Simulation summary

formula & symmetry & case & functional & result \\
\hline
Y2In3Al2N7 & R3m & - & GGA-PBEsol & directionally averaged hole effective mass (harmonic mean) 0.899 m_0 \\
GeSi3O8 & P2/m & +3% biaxial strain in the (001) plane & LDA & directionally averaged hole effective mass (harmonic mean) 1.348 m_0 \\
GeSiAs2O & Cc & - & GGA-PBEsol & directionally averaged hole effective mass (harmonic mean) 0.495 m_0; G_H 24.98 GPa; Hill Young's modulus E_H 58.36 GPa; Poisson's ratio (Hill) 0.168; longitudinal wave velocity of the polycrystalline aggregate 3.799 km s⁻¹ \\
ZnIn2Se4 & Aem2 & +2.4% biaxial strain in the (001) plane & SCAN & directionally averaged hole effective mass (harmonic mean) 0.357 m_0 \\
YGaAlN3 & P3m1 & on the lattice of InGaAlN3 & r²SCAN & directionally averaged hole effective mass (harmonic mean) 0.965 m_0 \\
HgZnS2 & P63mc & - & TASK & directionally averaged hole effective mass (harmonic mean) 0.415 m_0 \\
MgCdZn2Te4 & Cm & +2.25% biaxial strain in the (001) plane, other dimensions held & GGA-PBE & directionally averaged hole effective mass (harmonic mean) 0.213 m_0; direction-averaged in-plane stress σ_ip (positive for tension) 1.779 GPa \\
GeSiS4 & I-4 & - & mBJ & directionally averaged hole effective mass (harmonic mean) 1.642 m_0 \\